Calculated properties

r²SCAN predicts that an O atom (bonded to 1 Ga and 3 Zn; 2.89 Å from the defect) at an O vacancy holding one H (charge -1; as H on metal; the missing O was bonded to 1 Ga and 2 Zn; nearest metals Ga at 1.8 Å, Zn at 2.0 Å, Zn at 2.7 Å, Ga at 3.0 Å and Ga at 3.3 Å) in InGaZnO4 (amorphous, quench rate = 3 K/ps) (remark: not checked against measurements; a learned potential made the glass; metals trap two of the electrons, and in HSE06 such forms are almost never as stable as charge +1; includes a lasting rearrangement of the glass; without the cell's charged background, about 0.2 eV higher per unit of positive charge; with the core hole its sign may differ) has an O 1s binding energy shift without final-state effects, relative to the O average in the defect-free film of 0.40 eV and an initial-state ΔBE(O 1s) vs. the same atom without the defect of 0.14 eV.